DFT results

According to DFT-LDA, perovskite SrTiO3 with 3 Ti replaced by Zr in a supercell of 8 formula units (stress-free P1 structure, one SQS configuration, axes of the pseudocubic cell with a ≤ b ≤ c) (remark: not checked against measurements; the cell is polar, so this may be a frozen ferroelectric's response; omits the quantum motion that keeps real SrTiO3 non-polar; includes local shifts around the defects) has an ionic polarisation (point-charge model, formal valences) of 12.0 μC/cm2. According to rev-vdW-DF2, the reaction SiI3N(C(CH3)(NCH(CH3)2))(CH(CH3)2)* → iPr-amd* + SiI3* on Si-terminated CoSi2(111) (iPr-amd: N,N'-diisopropylacetamidinate) has a N–Si distance in the transition state, breaking bond of 2.97 Å, a TS imaginary mode frequency with a frozen slab (absolute value) of 83 1/cm, a net Bader charge of the adsorbate at the transition state of -0.69 e and a ZPE correction to the forward barrier of -0.06 eV. According to rev-vdW-DF2, (CH3)3CNH2(ads) on TiN(100) with N/Ti termination has a d_min(N–Ti), adsorbate N to surface Ti of 2.33 Å, a maximum C–C bond distance in the adsorbate of 1.54 Å and a d_C–N of the adsorbed species of 1.50 Å. According to r2SCAN-D4//ωB97X-D3(BJ), gaseous Rh(MeCp) (name: (methylcyclopentadienyl)rhodium) (remark: the singlet is spin-contaminated, so the true gap is probably about twice this) has a singlet–triplet electronic energy gap (E_S − E_T) of 0.23 eV. According to transition-state theory on r2SCAN+rVV10, the reaction Ru(tmm)(CO)3 → Ru(CO)3* + tmm* (Ru(tmm)(CO)3 = tricarbonyl(trimethylenemethane)ruthenium) at a full inhibitor layer of benzenethiol (bound by PhSH → C6H5S* + ½ H2; 5.4 per nm²) on bare Cu(111) (1.48 nm² cell, gas at 10 Pa) (remark: not checked against measurements; a surface atom is drawn up, over an unknown barrier; from a constrained structure, not a true saddle; its electronic state is in doubt; the final products' energy is unknown; with estimated vibrations) has a lg(r_net / s⁻¹) per site, competing pathways excluded, T = 150 °C of -41.3, a lg(r_net / s⁻¹) per site, competing pathways excluded, T = 250 °C of -33.5 and a lg(r_net / s⁻¹) per site, competing pathways excluded, T = 350 °C of -28.2. At the r2SCAN+rVV10 level, the reaction AcOH → OAc* + H* (by O-H scission; AcOH = acetic acid) on disordered RuO2 on Ru(0001) with an OH density of 3.8 nm⁻² (ruthenium native-oxide model) (in-plane cell area 1.57 nm²) (remark: one patch of a glass that a learned potential made) shows a length of the new H-O bond in the product of 1.04 Å. According to GGA-PBEsol, P21/c Hf0.5Zr0.5O2 with 6.25% of the cations replaced by Sc, charge-balanced by O vacancies at 1.56% site concentration (polar-phase (001) in-plane lattice, ε_∥ = +3%, this phase in its lowest-energy epitaxial orientation, single quasirandom Hf15Zr15Sc2O63 supercell) (remark: not checked against measurements) has a ⟨ε^S⟩, static relative permittivity of 19.6, an out-of-plane static dielectric constant at constant strain, long and twofold axes lying in the film plane of 21.4, a mean high-frequency relative permittivity of 5.07, a smallest principal value of ε_r^S (static) of 17.0, an intermediate principal value of the clamped static dielectric tensor of 20.4 and an ε_max^S (static, largest principal value) of 21.4. According to rev-vdW-DF2//r2SCAN+rVV10, the removal of one surface atom as SiF(g) on Si(111), with one Cl on each top Si atom, after replacing 2.6 Cl per nm² by F (1.15 nm² cell) (remark: not checked against measurements; an upper bound) has a lowest removal energy found among the sites, with any ligands supplied by the surface of 5.56 eV. According to PBEsol ΔSCF on r2SCAN+rVV10 geometries, an N atom (in C9H17N2Zr; bonded to 2 C and Zr, and to Zn of the surface; one of 2 alike) of reacted ZrCp(NMe2)3 (split into C9H17N2Zr (on O and Zn) and C2H6N (on Ga)) on InGaZnO4 (amorphous, bare surface) (at a coverage of 0.86/nm²) (remark: its lab check passed, but had no case like this; one small patch, and a learned potential made the glass; other products may be lower) has a N 1s core-level binding energy (CLBE, from the surface's pre-adsorption vacuum level, aligned to one measured peak) of 404.69 eV. According to r2SCAN meta-GGA, a Zn atom (bonded to 3 O; 3.31 Å from the defect) at interstitial H (charge -1; as a hydroxyl; nearest metals Zn at 2.4 Å, Zn at 2.4 Å, In at 2.7 Å, In at 2.7 Å and Ga at 2.7 Å) in amorphous indium gallium zinc oxide with an atomic ratio of In:Ga:Zn = 5:1:3 (remark: such values missed their lab check; a learned potential made the glass; it may ionize in a larger cell; metals trap two of the electrons, and in HSE06 such forms are almost never as stable as charge +1) has a QCC C_Q for Zn-67 of 54.4 MHz and a quadrupolar asymmetry of 0.10. According to GGA-PBEsol, S on a lattice site in hcp Co (P63/mmc, hexagonal) (remark: the same calculation in RPBE missed its lab check) has a P_min, lowest principal value of the elastic dipole tensor P_ij (P > 0 for expansion) of 0.5 eV, a P_2, elastic dipole tensor eigenvalue with P_1 ≤ P_2 ≤ P_3 (positive for expansion) of 0.9 eV and a maximum eigenvalue of the elastic dipole tensor P_ij (positive = expansive) of 0.9 eV. At the r2SCAN meta-GGA level, an O atom (bonded to 3 In; 2.88 Å from the defect) at an O vacancy holding one H (charge +1; as H on metal; the missing O was bonded to 3 In; nearest metals In at 2.0 Å, In at 2.2 Å, In at 2.2 Å, Ga at 3.0 Å and Zn at 3.1 Å) in amorphous indium gallium zinc oxide with an atomic ratio of In:Ga:Zn = 4:2:3 (remark: such values missed their lab check; a learned potential made the glass) shows a ¹⁷O quadrupolar coupling constant C_Q of 5.49 MHz and a quadrupolar asymmetry of 0.29.